Calculated properties

The C-F pair (C_O–F_O) in cubic In2O3 (q = -1, point group C1) was studied in HSE06 at r2SCAN's lattice, where its mean distance from C to 4 In neighbours (for the defect's C) equals 2.128 Å and its mean distance from F to 2 In neighbours (for the defect's F) equals 2.210 Å.
a 4-atom Mg cluster on the bare GaN(10-10) surface (lowest-energy 3D or upright configuration) was studied in r2SCAN+rVV10, where its shortest Mg-Mg distance within the cluster equals 2.78 Å, its shortest distance to a surface N atom equals 2.05 Å, its net Hirshfeld spin moment on the cluster equals 0.0 μB and its adhesion energy against the free cluster frozen in this shape (positive if bound) equals 6.55 eV.
The reaction MgCl2* + NMe3(g) → MgCl2(NMe3)* at a top Mg atom (originally bonded to 5 O) on unpassivated MgO(100) surface (1.41 nm² surface cell) was studied in ωB97M-V//r2SCAN+rVV10 (remark: not checked against measurements; a state may be metastable), where its reaction energy of the ligand's uptake equals -0.84 eV.
F on O's site next to Nb on Hf's site in monoclinic HfO2 in P21/c (charge 0, spin 1, on the O site with 3 Hf at a mean 2.08 Å, about C1 symmetry, nucleus: Hf with 7 O at 2.05 to 2.26 Å, 3.35 Å from the atom with the most spin) was studied in PBEsol on HSE06 geometries, where its net spin on the atom (in its Voronoi cell) equals 0.015 electrons.
Within HSE06 ΔSCF on r2SCAN+rVV10 geometries, a B atom (in B2H6; bonded to 4 H, and to Al of the surface) of reacted B2H6 (rearranged) on bare AlN(10-10) (coverage 1.08 per nm²) (remark: not checked against measurements; other products may be lower) is found to have a core-level B 1s binding-energy shift (relative to B bonded to 4 H and B in gaseous B2H6) of -2.45 eV.
Within r2SCAN on r2SCAN+rVV10 geometries, a surface Mo atom (bonded to O and 10 Mo, and to O of the adsorbate; 1.1 Å below the adsorbate-free surface's top heavy atom) beside reacted BuPO3H2 (split into C4H10O3P (on Mo) and H (on O)) on Mo(110)-(2×1) with 0.5 ML of O in threefold hollow sites (adsorption density 0.55 nm⁻²) (remark: other products may be lower) is found to have a Bader charge of Mo (ground state) of 0.58 e and a Bader charge of Mo (with the core hole, counting its charge) of 0.14 e.
the surface reaction HI(ads) → H(ads) + I(ads) on Si-terminated CoSi2(111) was studied in optB88-vdW//rev-vdW-DF2 (remark: not checked against measurements), where its reaction energy (each species adsorbed separately) equals -1.35 eV.
Within transition-state theory on RPBE with rev-vdW-DF2's prefactor, a single Ge_ad on clean W2N(001) (β-Mo2N type, tetragonal) (remark: the same calculation in r2SCAN+rVV10 missed its lab check on barriers; the surface is metastable, as it has a lower form) is found to have a rate per path of hopping in the easiest direction (25 °C) of 2e-11 s⁻¹, a rate per path of hopping in the easiest direction (100 °C) of 9.7e-07 s⁻¹, a rate per path of hopping in the easiest direction (250 °C) of 0.22 s⁻¹ and a rate per path of hopping in the easiest direction (400 °C) of 200 s⁻¹.
In substituting for Hf near the a-HfO2/a-In3GaZn2O8 interface (d = 0.0 Å from interface 1 into a-In3GaZn2O8, local coordination 6 × O) was studied in TASK (remark: one site in one model; a metastable level in HSE06; the glass itself may hold the carrier; involves a charge at which the stack's own anions bond to each other; the same calculation in HSE06 missed its lab check), where its transition level above valence band of amorphous In3GaZn2O8 (+1/0) equals 0.42 eV.
Within DFT (r2SCAN), Sb on B's site in cubic BAs in F-43m (net spin 0 μB at charge +2 and 1 μB at charge +1) is found to have a mass-weighted displacement ΔQ between the charge states (+2/+1) of 0.76 amu^½ Å and a largest displacement of an atom between the charge states (+2/+1) of 0.04 Å.
Within HSE06 on r2SCAN geometries, GeTe in R3m, rhombohedral (polar rhombohedral structure, in uniaxial strain normal to (0001), lateral lattice held) (remark: on a coarse k-mesh that may miss the band edges) is found to have a band gap (at r2SCAN's highest stress) of 0.94 eV.
an antiparallel bilayer of CdI2-type ZnBr2 on HfSe2 in AbC AcB stacking (sites lettered from the bottom, anions in capitals, strained to a common lattice) was studied in DFT-LDA (remark: not checked against measurements), where its valence band maximum relative to the vacuum above equals -5.385 eV and its conduction band minimum relative to the vacuum above equals -5.120 eV.
A C atom (in C3H7O; bonded to 3 H and C; one of 2 alike) of reacted AlMe2(OiPr) (split into Al (on N), 2 × CH3 (on Si) and C3H7O (on Si)) on bare β-Si3N4(0001) (coverage 0.67 per nm²) was studied in r2SCAN ΔSCF on r2SCAN+rVV10 geometries (remark: not checked against measurements; the surface is metastable, as it has a lower form; other products may be lower), where its core-level C 1s binding-energy shift (relative to C bonded to 3 H and C in gaseous AlMe2(OiPr)) equals -0.45 eV, its initial-state part of the C 1s shift (relative to C bonded to 3 H and C in gaseous AlMe2(OiPr)) equals 0.66 eV and its final-state (screening) part of the C 1s shift (relative to C bonded to 3 H and C in gaseous AlMe2(OiPr)) equals -1.11 eV.
Within harmonic transition-state theory on optB88-vdW//rev-vdW-DF2, the elementary step Mo(NH3)(PF3)5* → Mo(NH2)(PF3)5* + H* on β-Mo2N(001) (Mo/N termination) (remark: the same calculation in rev-vdW-DF2 missed its lab check on barriers) is found to have a log10 of the forward rate constant in s⁻¹ (200 °C) of 7.2, a log10 of the forward rate constant in s⁻¹ (300 °C) of 8.1, a log10 of the forward rate constant in s⁻¹ (400 °C) of 8.8 and a log10 of the backward rate constant in s⁻¹ (300 °C, per site at unit coverages) of -0.9.
a free-standing (0001) film of 4 cation layers cut from hexagonal (P-3m1) La2O3 (indexed on a 3.9 × 3.9 × 6.1 Å cell, 2×2 cell, with 3 × (O replaced by 2 F) on each face per 53 Å² cell) was studied in r2SCAN+rVV10 (remark: not checked against measurements; the film left that phase as it relaxed, and what it became depends on the search; the phase may yet survive in DFT), where its mean bond length in cation layer 1 (counted from the surface, mean of both faces) equals 2.447 Å and its mean bond length in cation layer 2 (counted from the surface, mean of both faces) equals 2.428 Å.
EtOH adsorbed on bare Si(111), with adatoms and rest atoms (2×2) (non-dissociative adsorption, θ = 0.65 nm⁻²) was studied in r2SCAN+rVV10, where its shortest bond from adsorbate O to surface Si equals 2.00 Å, its largest change in C-O bond length on adsorption equals 0.057 Å and its largest change in O-H bond length on adsorption equals 0.010 Å.